Simulation summary

According to HSE06 (partly with r2SCAN force constants) + T-matrix and Boltzmann transport, Cd on Si's site in 4H-SiC in P63mc (4H polytype, hexagonal (h) Si site, charge +1, 3 unpaired electrons, no free-carrier scattering, 1e20 defects/cm³, averaged over directions) (remark: the same calculation in r2SCAN missed its lab check on dopants that give free carriers; the defect's scattering is probably a little low; leaves out scattering by the defect's spin or reorientation; from a small supercell, whose images affect the defect strongly) has a κL (300 K, defect IFC perturbation only) of 236 W/(m·K).